{"compound": "zinc-blende indium monoarsenide", "system": "I dopant on an As site, using elemental reference phases for the atomic chemical potentials", "method": "DFT-HSE06", "remark": "not checked against measurements", "formation energy with the Fermi level at midgap [eV]": 0.05, "stable charge state q at midgap EF [e]": 2, "formation energy (charge +2, Fermi level at VBM) [eV]": -0.38}
{"compound": "amorphous HfO2 network", "system": "reaction Hf-O + H2 → Hf-H + H-O of one molecule with one Hf-O bond, single reaction site picked for a low TS: breaking bond 1.92 Å, first shell of attacked Hf 7 O, first shell of leaving O 2 Hf, angle at leaving atom 113°", "method": "PBE0-D3(BJ) on r2SCAN+rVV10 geometries", "remark": "barely checked against measurements; a learned potential made the glass; other bonds change too; probably about 0.2 eV too low, to judge by coupled cluster on molecules; the search is unsure in glasses with a metal; the attacked bond doesn't fully break; a higher saddle may lie on the way", "transition-state energy relative to the gas-phase molecule and pristine glass [eV]": 0.56, "transition-state energy above the molecule's lowest state beside the bond [eV]": 0.64}
{"compound": "GaN(0001):H", "system": "reaction GaCH3(g) → GaCH3* (adsorption of a growth species), 0.75 ML H coverage, 1.05 nm² surface cell", "method": "RPBE//r2SCAN+rVV10", "remark": "not checked against measurements", "energy change on adsorption ΔE [eV]": -1.57}
{"compound": "gaseous ZnS", "system": "name: zinc monosulfide", "method": "ωB97M-V//ωB97X-D3(BJ)", "cation relaxation energy (E_relaxed − E_neutral geometry) [eV]": -0.05, "energy change of the anion on relaxation from the neutral geometry [eV]": -0.04}
{"compound": "a 5-atom Pt cluster on bare α-Al2O3(0001)", "system": "unreacted with the surface", "method": "rev-vdW-DF2", "remark": "the same calculation in r2SCAN+rVV10 missed its lab check; the flat form isn't level", "energy of the heaped or upright form less the flat-lying form [eV]": -0.15}
{"compound": "monoclinic HfO2(010) sandwiched between Mo(110) electrodes with 5.6 additional O atoms/nm²", "system": "Hf atom (bonded to 6 O at 2.05 to 2.20 Å and 1 Mo at 3.52 Å; 2.7 Å into the monoclinic HfO2(010) from the electrode's outer plane) in a stack", "method": "LAK ΔSCF on r2SCAN geometries", "remark": "atoms' shifts narrowly missed their lab check; one small model of the interface; a final state screened by an electron from the metal, up to 1 eV under the poorly screened one; the oxide's binding energies are probably too high", "Hf 4f core-level shift relative to the free HfF4 molecule (solid BE from EF, molecular BE from E_vac) [eV]": -8.75}
{"compound": "initially bare NiAl(110), after adsorbing 4.3 H per nm²", "system": "0.92 nm² cell", "method": "r2SCAN+rVV10", "mean Bader charge (added H bonded to 1 Al and 2 Ni) [e]": -0.45, "mean H-Ni bond length (added H bonded to 1 Al and 2 Ni) [Å]": 1.680, "mean H-Al bond length (added H bonded to 1 Al and 2 Ni) [Å]": 1.998}
{"compound": "MoH2(cyclo[CCHCHCHCH])Cp adsorbed on Mo/N-terminated β-Mo2N(001)", "method": "r2SCAN+rVV10//rev-vdW-DF2", "remark": "the same calculation in rev-vdW-DF2 missed its lab check", "energy of formation from Mo(s), CH4(g) and H2(g) [eV]": 9.18}
{"compound": "initially unpassivated copper (111) surface with chlorine adsorbed to an areal density of 4.6 atoms/nm²", "system": "reaction 1/2 Cl2(g) → Cl(surface), 0.66 nm² supercell", "method": "rev-vdW-DF2//r2SCAN+rVV10", "remark": "r2SCAN+rVV10 missed its lab check", "avg. reaction energy, zero to current coverage [eV]": -1.95, "mean ΔE_rxn from 1.5 nm⁻² up to this coverage [eV]": -1.97}
{"compound": "rhombohedral IGZO (ZnInGaO4)", "space_group": "R3m", "system": "Sc dopant on a Ga site, using elemental reference phases for the atomic chemical potentials", "method": "rev-vdW-DF2 with HSE06 band edges", "remark": "not checked against measurements", "formation energy with the Fermi level at midgap [eV]": -3.77, "stable charge state q at midgap EF [e]": 0.00}
{"compound": "isolated system of one neutral beryllium atom and one neutral antimony atom", "system": "positive sign corresponds to δ+ on Sb, lowest electronic state obtained", "method": "scalar-relativistic r2SCAN", "net electric dipole at a pair distance of 1.5 Å [D]": -1.73, "net electric dipole at a pair distance of 1.6 Å [D]": -2.13, "net electric dipole at a pair distance of 1.8 Å [D]": -2.58, "net electric dipole at a pair distance of 2 Å [D]": -2.73, "net electric dipole at a pair distance of 2.2 Å [D]": 0.46}
{"compound": "α-cristobalite SiO2(101) with 4.9 Q³ silanols/nm²", "system": "C atom (in C9H24N3Zr; bonded to 3 H and N; 3.9 Å above the adsorbate-free surface's top heavy atom; one of 2 alike) of the adsorbed product of the step O-H* + Zr(NEtMe)4 → O-Zr(NEtMe)3* + HNEtMe, adsorbate coverage of 0.61 per nm²", "method": "PBEsol ΔSCF on r2SCAN+rVV10 geometries", "remark": "its lab check passed, but had no case like this; the product may have lower forms", "EB(C 1s) (adsorbate-free surface E_vac = 0, calibrated to one experimental line) [eV]": 290.64}
{"compound": "dissociative electron attachment to gas-phase MoCl4(NH2) yielding Cl⁻ and MoCl3(NH2)", "method": "CCSD(T)//ωB97X-D3(BJ)", "remark": "not checked against measurements; some of this molecule's thresholds have a large triples correction", "thermodynamic threshold (T = 0 K) [eV]": -1.01}
{"compound": "interstitial H in a non-crystalline In-Ga-Zn mixed oxide (In:Ga:Zn = 1:1:4 by moles of metal)", "method": "HISS", "remark": "a learned potential made the glass; not checked against measurements", "standard deviation of ε(+1/-1) across sites (hydride only for q = -1) [eV]": 0.18}
{"compound": "gas-phase reaction Sn(OiPr)4 + H2S → Sn(OiPr)3(SH) + iPrOH", "method": "ωB97M-V//PBE0-D3(BJ)", "remark": "not checked against measurements; the barrier from the reactants' complex may be much higher", "one-step barrier height in enthalpy at 298 K with respect to the free reactants [kJ mol⁻¹]": 9.2, "single-step activation free energy from separated reactants at 298 K and 1 bar [kJ mol⁻¹]": 51, "single-step activation free energy from separated reactants at 500 K and 1 bar [kJ mol⁻¹]": 80, "single-step activation free energy from separated reactants at 700 K and 1 bar [kJ mol⁻¹]": 109}
{"compound": "the gas-phase dissociation SiMe(NH2)2⁻ → Si(NH2)2 + CH3⁻", "method": "ωB97M-V//ωB97X-D3(BJ)", "remark": "not checked against measurements", "energy of dissociation at 0 K [eV]": 2.30}
{"compound": "isolated system of one neutral titanium atom and one neutral cadmium atom", "system": "lowest-energy state found, separate α and β spatial orbitals", "method": "scalar-relativistic r2SCAN", "difference between the numbers of majority- and minority-spin electrons at 1.3 Å": 4, "difference between the numbers of majority- and minority-spin electrons at 1.4 Å": 4, "difference between the numbers of majority- and minority-spin electrons at 1.5 Å": 4, "difference between the numbers of majority- and minority-spin electrons at 1.6 Å": 4, "difference between the numbers of majority- and minority-spin electrons at 1.8 Å": 4, "difference between the numbers of majority- and minority-spin electrons at 2 Å": 4}
{"compound": "MeSH adsorbed on amorphous Si3N4 with 4.3 NH2 and 4.3 NH per nm²", "system": "intact molecule, surface coverage 0.86 nm^-2", "method": "ωB97M-V//r2SCAN+rVV10", "remark": "not checked against measurements; one small patch, and a learned potential made the glass; the surface is metastable, as it has a lower form", "binding energy to the surface (negative if bound) [eV]": -0.58}
{"compound": "AlN (wurtzite), La content 8.33% of cation sites", "system": "(0001) film, +3% biaxial strain, one Al44La4N48 SQS, single-domain", "method": "DFT (LDA)", "remark": "not checked against measurements", "piezoelectric constant e33 [C/m²]": 2.41, "piezoelectric constant e31 [C/m²]": -0.53, "piezoelectric constant e15 [C/m²]": -0.28, "e31,f [C/m²]": -1.58}
{"compound": "orthorhombic SnPdLa", "space_group": "Pnma", "system": "structure optimized with r2SCAN, axes chosen so that c > a > b", "method": "HSE06 + Boltzmann transport with a constant relaxation time", "remark": "the same calculation in r2SCAN missed its lab check on Hall coefficients for a constant mean free path", "ordinary low-field Hall coefficient RH for B ∥ a at 295 K (negative for electrons) [×10⁻¹⁰ m³/C]": 5.45, "ordinary low-field Hall coefficient RH for B ∥ b at 295 K (negative for electrons) [×10⁻¹⁰ m³/C]": 0.009, "ordinary weak-field Hall coefficient at 295 K with the field along the c axis (negative for electron-like carriers) [×10⁻¹⁰ m³/C]": 7.22, "ordinary Hall coefficient R0 in the weak-field limit at 295 K, averaged over directions (negative for electron-like carriers) [×10⁻¹⁰ m³/C]": 4.22}
{"compound": "Si0.5Ge0.5(100)-(2×1):H surface (one H per dimer atom)", "system": "reaction Si-H* + SiH(NMe2)3 → Si-SiH(NMe2)2* + HNMe2 (ligand exchange on a hydrogen-ended surface), 1.22 nm² supercell", "method": "r2SCAN+rVV10", "remark": "not checked against measurements; includes a rearrangement after desorption; one random arrangement of the alloy", "desorption energy of the volatile product [eV]": -0.14}
{"compound": "reaction CNH* → NH* + C* on Si-terminated hexagonal MoSi2(10-11)", "method": "rev-vdW-DF2", "remark": "this method missed its lab check", "Ea from the adsorbed reactant [eV]": 1.43}
{"compound": "amorphous indium gallium zinc oxide with an atomic ratio of In:Ga:Zn = 1:3:6", "system": "Zn atom (bonded to 4 O; 3.68 Å from the defect) (the higher in coupling of 2 such) at an O vacancy holding one H (charge -1; as H on metal; the missing O was bonded to 1 Ga and 3 Zn; nearest metals Zn at 1.4 Å, Zn at 1.4 Å, Zn at 1.6 Å, Zn at 3.4 Å and Zn at 3.4 Å)", "method": "DFT-r2SCAN", "remark": "such values missed their lab check; a learned potential made the glass; metals trap two of the electrons, and in HSE06 such forms are almost never as stable as charge +1", "electric quadrupole interaction constant C_Q(⁶⁷Zn) [MHz]": 33.1, "EFG asymmetry parameter η": 0.40}
{"compound": "gas-phase reaction MoCpMe(CO)3 + NH3 → MoMe(NH2)(CO)3 + CpH", "method": "ωB97M-V//PBE0-D3(BJ)", "remark": "not checked against measurements; the barrier from the reactants' complex may be much higher", "one-step barrier height in enthalpy at 298 K with respect to the free reactants [kJ mol⁻¹]": 224.2, "single-step activation free energy from separated reactants at 298 K and 1 bar [kJ mol⁻¹]": 265, "single-step activation free energy from separated reactants at 500 K and 1 bar [kJ mol⁻¹]": 295, "single-step activation free energy from separated reactants at 700 K and 1 bar [kJ mol⁻¹]": 324}